Relaxed structures from a DFT study of Ga on Si's site near the interface of SiO2 on the polar faces of GaN

They can include metastable forms and reference structures, such as a clean host or a free molecule. Learned potentials proposed many of the starting structures, and made any amorphous part.

A periodic cell (Ga80H6N75O73Si32, charge -1), relaxed in HSE06:
266
Lattice="11.4786 0 0 -0.4415 11.4701 0 0.483 -0.349 25.1699" pbc="T T T"
N 2.301 8.869 0.443
N 8.429 7.225 0.627
N 4.587 11.132 0.631
N 9.357 4.196 0.738
N 3.202 5.757 0.739
N 0.081 6.503 0.721
N 5.404 8.03 0.722
N 6.231 4.9 0.773
N 1.887 0.48 0.858
N 10.309 1.207 0.949
N 7.185 1.941 0.927
N 0.999 3.488 0.868
N 10.706 9.575 0.858
N 7.708 10.371 0.894
N 4.099 2.739 0.992
Ga 1.847 7.081 1.247
Ga 4.061 9.361 1.224
Ga 7.994 5.443 1.307
Ga 10.234 7.75 1.291
Ga 1.027 10.103 1.317
Ga 6.75 0.13 1.407
Ga 3.713 0.899 1.368
Ga 2.75 4.018 1.446
Ga 11.106 4.761 1.358
Ga 4.979 6.223 1.385
Ga 7.18 8.569 1.37
Ga 0.561 1.722 1.512
Ga 8.966 2.446 1.459
Ga 5.868 3.204 1.539
Ga 9.45 10.903 1.51
N 4.08 9.332 3.235
N 3.67 0.905 3.349
N 11.135 4.739 3.33
N 8.045 5.505 3.295
N 4.973 6.272 3.331
N 1.881 7.062 3.251
N 10.24 7.791 3.28
N 7.174 8.554 3.322
N 1.014 10.087 3.288
N 6.741 0.137 3.37
N 0.578 1.693 3.436
N 8.941 2.45 3.415
N 2.755 3.993 3.383
N 9.41 10.859 3.44
N 5.857 3.206 3.456
Ga 3.2 5.79 3.948
Ga 0.11 6.535 3.91
Ga 5.399 8.064 3.937
Ga 2.336 8.828 3.93
Ga 1.903 0.389 3.971
Ga 10.282 1.183 4.031
Ga 7.179 1.916 4.022
Ga 4.072 2.695 4.009
Ga 0.988 3.492 4.001
Ga 9.367 4.253 3.975
Ga 6.3 5.011 3.995
Ga 8.494 7.274 3.954
Ga 10.736 9.555 3.956
Ga 7.628 10.332 3.986
Ga 4.534 11.091 3.969
N 1.889 0.39 5.927
N 0.99 3.472 5.935
N 9.366 4.254 5.928
N 6.295 5.012 5.942
N 3.22 5.773 5.899
N 0.12 6.53 5.888
N 8.498 7.285 5.919
N 5.416 8.059 5.911
N 2.343 8.837 5.898
N 10.743 9.566 5.912
N 7.63 10.333 5.943
N 4.539 11.098 5.935
N 10.282 1.173 5.981
N 7.167 1.926 5.96
N 4.07 2.703 5.962
Ga 8.934 2.461 6.541
Ga 11.142 4.74 6.535
Ga 1.899 7.047 6.504
Ga 10.265 7.799 6.54
Ga 9.411 10.827 6.549
Ga 6.749 0.137 6.572
Ga 3.645 0.901 6.557
Ga 0.591 1.682 6.567
Ga 5.851 3.226 6.561
Ga 2.743 4.005 6.556
Ga 8.046 5.517 6.598
Ga 4.974 6.28 6.576
Ga 7.181 8.555 6.575
Ga 4.104 9.319 6.575
Ga 1.011 10.089 6.576
N 1.926 7.049 8.432
N 6.763 0.141 8.528
N 3.642 0.905 8.508
N 0.607 1.673 8.524
N 8.92 2.458 8.47
N 5.842 3.233 8.508
N 2.714 4.015 8.498
N 11.138 4.719 8.479
N 4.986 6.276 8.54
N 10.261 7.802 8.495
N 7.195 8.56 8.54
N 9.434 10.813 8.499
N 8.03 5.512 8.562
N 4.125 9.319 8.55
N 1.015 10.096 8.553
Ga 10.268 1.177 9.01
Ga 0.157 6.524 8.999
Ga 7.164 1.951 9.128
Ga 4.047 2.733 9.058
Ga 9.371 4.225 9.131
Ga 2.332 8.798 9.136
Ga 4.545 11.136 9.123
Ga 1.907 0.4 9.225
Ga 0.973 3.464 9.187
Ga 6.263 4.989 9.242
Ga 3.211 5.777 9.174
Ga 8.51 7.287 9.198
Ga 5.459 8.029 9.206
Ga 10.747 9.546 9.206
Ga 7.673 10.344 9.165
N 10.237 1.188 10.884
N 3.987 2.764 10.94
N 0.224 6.526 10.862
N 7.129 1.958 11.074
N 9.358 4.211 11.07
N 3.227 5.77 11.094
N 2.376 8.802 11.079
N 7.745 10.372 11.11
N 4.537 11.152 11.102
N 0.895 3.435 11.209
N 8.51 7.274 11.171
N 5.484 8.056 11.224
N 10.794 9.489 11.245
N 1.933 0.412 11.276
N 6.219 4.96 11.255
Ga 4.128 9.345 11.466
Ga 11.104 4.853 11.605
Ga 6.802 0.162 11.696
Ga 3.753 1.051 11.728
Ga 0.436 1.575 11.697
Ga 8.926 2.417 11.655
Ga 5.722 3.12 11.712
Ga 10.349 7.599 11.669
Ga 9.542 10.912 11.666
Ga 2.717 4.003 11.78
Ga 8.023 5.456 11.773
Ga 1.895 7.005 11.775
Ga 7.274 8.623 11.878
Ga 1.101 10.038 11.908
Ga 4.911 6.271 11.956
O 10.625 6.078 13.047
O 10.98 0.339 13.161
O 4.898 2.023 13.175
H 2.738 3.94 13.307
H 1.68 6.939 13.288
O 6.66 -0.178 13.431
O 8.951 1.981 13.412
O 8.203 5.325 13.559
O 1.528 9.767 13.636
O 7.424 8.938 13.667
O 4.772 6.394 13.774
Si 9.843 0.927 14.234
Si 9.624 5.586 14.248
Si 7.098 10.353 14.391
O 8.526 11.115 14.708
Si 4.982 2.4 14.78
O 6.082 3.61 14.829
O 10.196 4.23 14.888
Si 2.399 9.488 14.947
O 3.125 8.045 14.96
O 3.595 10.596 14.953
Si 3.924 6.65 15.127
O 3.524 2.879 15.269
O 2.83 5.447 15.319
O 9.664 6.785 15.327
O 10.607 1.675 15.438
O 5.447 1.178 15.712
O 1.009 3.477 15.668
O 6.14 10.236 15.702
Si 10.918 3.201 15.901
Si 2.524 3.976 15.915
O 7.423 5.789 16.026
Si 4.77 11.061 15.973
Si 6.815 4.271 16.127
O 1.513 9.64 16.265
O 4.803 6.735 16.518
Si 8.56 6.881 16.501
O 7.937 3.233 16.628
O 8.216 8.452 16.719
O 10.493 9.826 16.888
O 5.654 4.388 17.247
O 10.365 3.365 17.423
O 2.709 4.003 17.491
Si 0.508 9.598 17.505
O 4.267 10.802 17.483
Si 9.037 9.584 17.561
O 8.102 10.896 17.687
Si 5.311 5.875 17.823
O 9.147 6.397 17.918
Si 8.835 3.17 17.99
O 0.618 8.174 18.263
O 0.91 10.822 18.503
O 6.627 6.388 18.628
O 8.64 1.77 18.738
Si 2.789 4.808 18.875
O 4.128 5.718 18.897
Si 4.909 -0.156 19.01
Si 8.037 0.297 18.969
O 8.309 4.282 19.031
O 1.535 5.791 19.043
O 6.445 0.308 19.115
Si 8.135 5.903 19.109
O 9.397 9.184 19.087
O 4.024 1.183 19.241
Si 1.115 7.282 19.539
O 2.875 3.627 19.956
O 4.066 10.105 20.027
Si 1.199 -0.176 20.052
O 2.475 7.999 20.085
O 1.713 1.334 20.335
Si 3.158 2.081 20.283
O 8.156 11.119 20.334
Si 9.433 10.128 20.43
O 8.498 6.46 20.534
O 10.695 11.155 20.456
O 11.491 7.127 20.666
Si 2.911 9.327 20.884
O 1.648 10.33 20.987
Ga 9.848 7.352 21.35
O 4.022 2.196 21.641
O 9.45 9.104 21.622
O 5.33 0.044 22.398
O 3.238 8.876 22.423
Si 4.843 1.503 22.826
O 9.825 6.718 23.123
O 5.718 8.955 23.44
O 6.059 2.26 23.586
O 4.877 4.454 23.555
O 11.122 4.458 23.607
O 2.287 5.138 23.591
O 1.107 7.693 23.562
O 9.729 2.189 23.689
O 8.36 4.383 23.665
O 7.007 6.543 23.726
O 7.8 -0.259 23.841
O 1.104 1.185 23.764
O 4.312 6.909 23.83
Si 2.303 8.713 23.755
Ga 5.616 10.695 23.806
Ga 0.653 5.943 23.888
O 8.274 8.613 23.925
O 1.732 10.239 23.854
O 9.925 10.631 23.936
O 3.679 1.122 23.96
Ga 6.59 4.034 23.975
Si 8.571 7.039 24.039
Ga 10.846 0.883 24.138
Si 9.78 3.739 24.077
Si 3.749 5.407 24.106
Si 5.77 7.555 24.117
Si 2.326 0.31 24.268
Si 8.446 10.15 24.284
H 1.481 3.095 25.015
H 11.12 9.333 25.012
H 7.647 1.566 25.072
H 4.653 2.411 25.147

A periodic cell (Ga80H6N75O73Si32, net moment 1 μB), relaxed in HSE06:
266
Lattice="11.4786 0 0 -0.4415 11.4701 0 0.483 -0.349 25.1699" pbc="T T T"
N 2.342 8.85 0.437
N 4.656 11.111 0.573
N 9.405 4.157 0.711
N 3.246 5.728 0.717
N 0.135 6.477 0.722
N 8.482 7.162 0.655
N 5.432 7.997 0.716
N 1.928 0.452 0.845
N 6.274 4.87 0.758
N 10.73 9.543 0.815
N 10.333 1.151 0.875
N 7.218 1.908 0.894
N 1.027 3.457 0.855
N 4.131 2.716 0.963
Ga 4.105 9.349 1.216
N 7.668 10.309 1.163
Ga 3.754 0.874 1.335
Ga 8.037 5.385 1.316
Ga 1.901 7.058 1.257
Ga 10.281 7.722 1.303
Ga 1.052 10.081 1.306
Ga 6.74 0.134 1.441
Ga 9.005 2.402 1.428
Ga 2.779 3.989 1.433
Ga 11.144 4.733 1.362
Ga 5.012 6.185 1.383
Ga 7.193 8.478 1.406
Ga 9.473 10.861 1.446
Ga 0.584 1.685 1.485
Ga 5.897 3.178 1.528
N 1.912 7.039 3.247
N 4.106 9.315 3.222
N 3.694 0.88 3.321
N 11.159 4.716 3.323
N 8.072 5.47 3.292
N 4.996 6.245 3.323
N 10.267 7.766 3.277
N 1.032 10.062 3.272
N 6.754 0.125 3.388
N 0.591 1.666 3.407
N 8.967 2.421 3.382
N 5.88 3.182 3.441
N 2.778 3.968 3.367
N 7.192 8.505 3.35
N 9.43 10.832 3.399
Ga 3.223 5.761 3.949
Ga 0.138 6.512 3.914
Ga 5.409 8.036 3.95
Ga 2.358 8.809 3.925
Ga 10.754 9.536 3.949
Ga 1.923 0.369 3.953
Ga 10.3 1.152 4.018
Ga 7.206 1.904 4.026
Ga 4.094 2.67 3.999
Ga 1.009 3.463 3.991
Ga 9.394 4.22 3.973
Ga 6.322 4.987 3.996
Ga 8.524 7.237 3.967
Ga 7.65 10.304 3.98
Ga 4.545 11.071 3.978
N 1.9 0.376 5.91
N 1.002 3.454 5.923
N 9.379 4.233 5.922
N 6.307 4.995 5.939
N 3.232 5.755 5.896
N 0.134 6.513 5.884
N 8.513 7.263 5.923
N 5.422 8.041 5.915
N 2.355 8.822 5.889
N 10.752 9.552 5.902
N 7.642 10.317 5.934
N 4.547 11.082 5.935
N 10.291 1.154 5.966
N 7.181 1.913 5.957
N 4.082 2.686 5.95
Ga 8.948 2.444 6.545
Ga 11.155 4.722 6.534
Ga 1.912 7.032 6.505
Ga 10.279 7.784 6.541
Ga 9.42 10.812 6.549
Ga 6.761 0.123 6.57
Ga 3.653 0.888 6.556
Ga 0.599 1.665 6.561
Ga 5.86 3.211 6.563
Ga 2.753 3.987 6.553
Ga 8.059 5.496 6.602
Ga 4.984 6.262 6.581
Ga 7.191 8.539 6.573
Ga 4.112 9.304 6.581
Ga 1.02 10.076 6.57
N 1.928 7.041 8.431
N 6.764 0.135 8.525
N 3.641 0.898 8.504
N 0.606 1.666 8.518
N 8.922 2.451 8.471
N 5.842 3.226 8.508
N 2.715 4.006 8.494
N 11.14 4.71 8.477
N 4.987 6.267 8.542
N 10.264 7.795 8.493
N 7.196 8.553 8.537
N 1.016 10.089 8.546
N 9.434 10.807 8.496
N 8.03 5.502 8.565
N 4.126 9.311 8.553
Ga 10.269 1.169 9.014
Ga 0.158 6.516 9
Ga 7.162 1.944 9.13
Ga 4.046 2.725 9.059
Ga 9.372 4.218 9.136
Ga 2.331 8.792 9.137
Ga 4.545 11.131 9.122
Ga 1.905 0.394 9.222
Ga 0.974 3.457 9.188
Ga 6.26 4.982 9.249
Ga 3.211 5.768 9.176
Ga 8.51 7.281 9.196
Ga 5.46 8.022 9.208
Ga 10.747 9.541 9.203
Ga 7.673 10.337 9.166
N 10.228 1.19 10.888
N 3.978 2.761 10.94
N 0.214 6.525 10.864
N 7.115 1.96 11.077
N 9.348 4.214 11.078
N 3.216 5.768 11.098
N 2.368 8.803 11.082
N 7.737 10.373 11.112
N 4.528 11.154 11.102
N 0.887 3.437 11.213
N 8.5 7.277 11.168
N 5.478 8.055 11.225
N 10.784 9.493 11.241
N 1.922 0.413 11.272
N 6.202 4.962 11.267
Ga 4.122 9.345 11.464
Ga 11.094 4.857 11.611
Ga 6.793 0.162 11.693
Ga 3.739 1.05 11.729
Ga 0.427 1.579 11.701
Ga 8.914 2.419 11.657
Ga 5.707 3.12 11.72
Ga 10.338 7.605 11.665
Ga 9.534 10.916 11.671
Ga 2.709 4.001 11.785
Ga 8.008 5.461 11.772
Ga 1.885 7.005 11.775
Ga 7.265 8.625 11.882
Ga 1.089 10.041 11.899
Ga 4.892 6.28 11.967
O 10.598 6.107 13.049
O 10.956 0.355 13.176
O 4.846 2.039 13.196
H 2.736 3.937 13.315
H 1.663 6.948 13.288
O 6.644 -0.16 13.432
O 8.922 1.993 13.415
O 8.167 5.352 13.566
O 1.472 9.797 13.64
O 7.405 8.95 13.674
O 4.694 6.467 13.784
Si 9.812 0.942 14.241
Si 9.591 5.619 14.243
Si 7.077 10.368 14.391
O 8.502 11.128 14.725
Si 4.928 2.426 14.796
O 6.009 3.658 14.822
O 10.17 4.264 14.876
O 3.569 10.605 14.938
O 3.002 8.066 15.016
Si 2.339 9.535 14.953
Si 3.837 6.69 15.136
O 3.489 2.9 15.349
O 2.779 5.457 15.33
O 9.601 6.814 15.333
O 10.542 1.701 15.464
O 5.417 1.2 15.716
O 0.967 3.473 15.655
O 6.116 10.257 15.704
Si 10.874 3.231 15.892
Si 2.463 4.001 15.947
O 7.303 5.892 16.011
Si 4.741 11.079 15.957
Si 6.724 4.36 16.102
O 1.449 9.772 16.266
O 4.705 6.792 16.537
Si 8.478 6.934 16.48
O 7.891 3.375 16.602
O 8.158 8.505 16.746
O 10.447 9.825 17.01
O 5.568 4.443 17.237
O 10.319 3.447 17.413
O 2.542 4.081 17.538
Si 0.498 9.627 17.533
O 4.231 10.808 17.469
Si 8.972 9.603 17.619
O 8.068 10.932 17.723
Si 5.199 5.918 17.827
O 9.046 6.452 17.912
Si 8.783 3.28 17.955
O 0.674 8.173 18.221
O 6.516 6.43 18.642
O 0.868 10.815 18.587
O 8.561 1.863 18.655
Si 7.965 0.41 18.923
Si 2.693 4.831 18.944
O 4.022 5.754 18.91
Si 4.857 -0.138 18.987
O 8.256 4.35 19.049
O 6.384 0.371 19.096
Si 8.023 5.961 19.087
O 3.933 1.172 19.224
O 1.438 5.804 19.25
O 9.258 9.211 19.199
Si 1.086 7.359 19.572
O 2.851 3.624 19.994
O 4.066 10.121 20.023
Si 1.197 -0.181 20.132
O 2.447 8.035 20.142
O 8.58 -0.134 20.321
Si 3.128 2.073 20.313
O 1.665 1.344 20.402
Si 9.318 10.268 20.424
O 8.369 6.569 20.511
O 11.376 7.453 20.64
O 10.696 11.065 20.583
Si 2.94 9.355 20.923
O 1.687 10.369 21.06
Ga 9.757 7.311 21.322
O 4.057 2.128 21.635
O 9.024 9.313 21.741
O 5.485 0.016 22.376
O 3.31 8.905 22.452
Si 4.911 1.439 22.808
O 9.81 6.796 23.064
Si 8.776 9.993 23.284
O 5.878 8.925 23.398
O 4.966 4.466 23.518
O 1.184 7.649 23.527
O 6.106 2.223 23.585
O 9.816 2.197 23.626
O 8.403 4.37 23.637
O 11.126 4.528 23.563
O 2.368 5.085 23.56
O 10.193 10.631 23.621
O 7.624 11.047 23.589
O 7.104 6.605 23.726
O 1.193 1.217 23.771
O 4.368 6.904 23.81
Si 2.35 8.7 23.766
Ga 5.828 10.67 23.764
O 3.763 1.015 23.935
Ga 0.769 5.905 23.916
O 1.723 10.203 23.86
Ga 6.648 3.988 23.97
Ga 10.919 0.878 24.083
Si 9.829 3.738 24.051
Si 3.822 5.389 24.088
Si 8.639 7.063 24.103
Si 5.821 7.545 24.115
O 8.525 8.685 24.187
Si 2.374 0.277 24.256
H 7.671 1.548 25.041
H 1.514 3.054 25.003
H 11.166 9.28 24.967
H 4.692 2.392 25.119

A periodic cell (Ga79H6N75O73Si33), relaxed in r2SCAN:
266
Lattice="11.4786 0 0 -0.4415 11.4701 0 0.483 -0.349 25.1699" pbc="T T T"
N 2.331 8.832 0.434
N 8.493 7.109 0.543
N 4.659 11.097 0.55
N 9.415 4.134 0.713
N 3.245 5.706 0.72
N 0.151 6.457 0.729
N 5.43 7.971 0.684
N 1.92 0.439 0.837
N 6.278 4.844 0.761
N 10.718 9.53 0.806
N 10.322 1.122 0.857
N 7.215 1.886 0.891
N 1.026 3.434 0.854
N 4.131 2.699 0.964
N 7.667 10.317 0.975
Ga 4.115 9.338 1.202
Ga 3.76 0.85 1.324
Ga 8.043 5.376 1.314
Ga 1.912 7.045 1.278
Ga 10.269 7.707 1.266
Ga 7.222 8.554 1.318
Ga 1.032 10.071 1.311
Ga 6.798 0.062 1.423
Ga 9 2.371 1.43
Ga 2.778 3.965 1.444
Ga 11.15 4.712 1.378
Ga 5.022 6.174 1.384
Ga 9.383 10.822 1.433
Ga 0.567 1.657 1.485
Ga 5.902 3.146 1.536
N 4.108 9.3 3.211
N 3.689 0.864 3.316
N 11.161 4.7 3.33
N 8.074 5.453 3.285
N 4.995 6.226 3.321
N 1.914 7.024 3.256
N 10.263 7.746 3.251
N 7.195 8.476 3.306
N 1.034 10.044 3.273
N 6.741 0.118 3.392
N 0.587 1.652 3.407
N 8.966 2.403 3.383
N 5.879 3.168 3.446
N 2.777 3.951 3.374
N 9.442 10.821 3.404
Ga 0.132 6.501 3.912
Ga 8.515 7.23 3.949
Ga 5.425 8.024 3.928
Ga 2.364 8.798 3.925
Ga 10.748 9.522 3.939
Ga 7.647 10.285 3.921
Ga 1.921 0.353 3.952
Ga 10.297 1.127 4.02
Ga 7.202 1.879 4.027
Ga 4.094 2.649 4.002
Ga 1.009 3.443 3.997
Ga 9.392 4.2 3.974
Ga 6.323 4.971 3.995
Ga 3.227 5.744 3.955
Ga 4.549 11.06 3.973
N 1.9 0.361 5.914
N 1.003 3.438 5.932
N 9.379 4.219 5.926
N 6.308 4.981 5.942
N 3.234 5.74 5.903
N 0.134 6.499 5.886
N 8.514 7.249 5.917
N 5.424 8.027 5.907
N 2.357 8.807 5.893
N 10.754 9.533 5.902
N 7.64 10.3 5.914
N 4.544 11.067 5.94
N 10.291 1.141 5.974
N 7.182 1.9 5.965
N 4.082 2.67 5.956
Ga 8.947 2.428 6.549
Ga 11.155 4.709 6.536
Ga 1.913 7.019 6.508
Ga 10.277 7.77 6.541
Ga 9.413 10.794 6.537
Ga 6.764 0.102 6.562
Ga 3.653 0.872 6.561
Ga 0.597 1.648 6.566
Ga 5.861 3.195 6.566
Ga 2.755 3.971 6.56
Ga 8.06 5.485 6.601
Ga 4.988 6.252 6.581
Ga 7.193 8.53 6.562
Ga 4.115 9.289 6.58
Ga 1.019 10.06 6.569
N 1.931 7.028 8.44
N 6.765 0.12 8.531
N 3.642 0.886 8.517
N 0.605 1.651 8.529
N 8.922 2.437 8.48
N 5.841 3.212 8.517
N 2.718 3.993 8.506
N 11.142 4.697 8.485
N 4.988 6.255 8.549
N 10.264 7.781 8.501
N 7.197 8.54 8.54
N 9.433 10.794 8.499
N 8.032 5.49 8.57
N 4.126 9.297 8.562
N 1.017 10.075 8.555
Ga 10.267 1.154 9.021
Ga 0.161 6.504 9.005
Ga 7.162 1.931 9.137
Ga 4.048 2.712 9.074
Ga 9.373 4.205 9.14
Ga 2.333 8.779 9.147
Ga 4.546 11.116 9.128
Ga 1.904 0.38 9.228
Ga 0.976 3.442 9.192
Ga 3.214 5.755 9.187
Ga 8.509 7.269 9.202
Ga 5.463 8.01 9.212
Ga 10.745 9.529 9.205
Ga 7.673 10.323 9.17
Ga 6.262 4.968 9.251
N 10.226 1.176 10.903
N 0.22 6.513 10.873
N 3.98 2.749 10.962
N 7.117 1.95 11.091
N 9.35 4.202 11.085
N 3.22 5.756 11.116
N 2.367 8.79 11.103
N 7.736 10.359 11.126
N 4.529 11.143 11.123
N 0.895 3.424 11.224
N 8.502 7.264 11.187
N 5.483 8.042 11.242
N 1.919 0.4 11.288
N 6.206 4.948 11.273
N 10.785 9.483 11.257
Ga 4.124 9.33 11.482
Ga 11.099 4.839 11.612
Ga 6.795 0.152 11.702
Ga 3.734 1.036 11.74
Ga 0.427 1.569 11.716
Ga 8.914 2.41 11.671
Ga 5.71 3.112 11.743
Ga 10.344 7.593 11.668
Ga 9.533 10.903 11.687
Ga 2.712 3.99 11.81
Ga 8.008 5.445 11.779
Ga 1.887 6.991 11.794
Ga 7.268 8.614 11.9
Ga 1.09 10.03 11.915
Ga 4.904 6.264 11.974
O 10.619 6.059 13.064
O 10.96 0.35 13.207
O 4.855 2.078 13.244
H 2.724 3.939 13.338
H 1.668 6.935 13.303
O 8.938 2.018 13.445
O 6.656 -0.125 13.455
O 8.162 5.329 13.579
O 7.396 8.958 13.698
O 1.448 9.816 13.673
O 4.764 6.408 13.805
Si 9.588 5.611 14.247
Si 9.82 0.954 14.266
Si 7.076 10.385 14.411
Si 4.936 2.47 14.84
O 8.504 11.14 14.767
O 6.023 3.699 14.885
O 3.117 8.117 14.92
Si 2.374 9.551 14.944
O 3.554 10.68 14.949
O 10.13 4.292 14.98
Si 3.889 6.713 15.128
O 9.592 6.872 15.273
O 3.505 2.958 15.422
O 2.787 5.52 15.351
O 10.549 1.714 15.5
O 0.965 3.514 15.693
O 6.107 10.279 15.725
O 5.431 1.242 15.764
Si 10.873 3.242 15.947
Si 2.459 4.065 15.977
O 7.294 5.956 16.023
Si 4.739 11.118 15.974
Si 6.725 4.418 16.156
O 1.533 9.665 16.313
Si 8.479 7.019 16.419
O 4.726 6.857 16.555
O 7.887 3.445 16.704
O 8.186 8.603 16.669
O 10.505 9.932 16.936
O 5.573 4.519 17.304
O 10.332 3.426 17.486
Si 0.518 9.643 17.535
Si 9.016 9.708 17.523
O 4.224 10.824 17.482
O 2.503 4.201 17.572
O 8.126 11.046 17.702
Si 5.2 6.003 17.867
O 9.06 6.546 17.858
Si 8.795 3.326 18.044
O 0.547 8.189 18.276
O 0.94 10.811 18.597
O 6.535 6.504 18.697
O 8.508 1.934 18.792
O 3.993 5.886 18.933
Si 4.861 -0.145 19.008
Si 7.982 0.429 18.964
Si 2.686 4.919 18.989
O 6.403 0.321 19.132
O 8.34 4.467 19.122
Si 8.072 6.067 19.052
O 9.325 9.248 19.082
O 3.961 1.185 19.252
O 1.395 5.85 19.363
Si 0.967 7.393 19.627
O 2.923 3.692 20.001
O 4.045 10.084 20.009
Si 1.243 -0.106 20.121
O 8.616 -0.206 20.328
O 1.657 1.444 20.329
Si 3.154 2.126 20.314
O 2.248 8.129 20.258
Si 9.397 10.242 20.35
O 8.52 6.789 20.43
O 10.74 11.081 20.548
O 11.139 7.438 20.64
Si 2.913 9.42 20.98
O 1.746 10.535 21.123
Si 9.683 7.457 21.31
O 9.21 9.132 21.61
O 4.055 2.153 21.651
O 5.439 -0.006 22.369
O 3.306 8.924 22.477
Si 4.905 1.431 22.817
O 9.664 6.742 22.758
Si 8.766 9.928 23.303
O 7.593 10.975 23.314
O 5.847 8.886 23.366
O 4.959 4.419 23.524
O 11.087 4.601 23.549
O 2.37 5.003 23.55
O 1.178 7.619 23.486
O 10.179 10.604 23.531
O 6.137 2.202 23.566
O 9.816 2.215 23.598
O 1.16 1.185 23.735
O 8.427 4.457 23.666
O 7.012 6.516 23.656
Ga 5.822 10.634 23.745
O 4.317 6.87 23.785
Si 2.336 8.683 23.789
O 3.738 1.021 23.93
O 1.685 10.18 23.863
Ga 6.65 3.981 23.995
Ga 0.824 5.874 23.954
Si 8.582 6.895 23.984
O 8.517 8.521 23.975
Ga 10.884 0.852 24.081
Si 9.844 3.746 24.069
Si 3.815 5.344 24.097
Si 5.776 7.511 24.096
Si 2.351 0.262 24.249
H 7.657 1.536 25.037
H 1.52 3.034 25
H 11.16 9.28 24.958
H 4.686 2.39 25.12
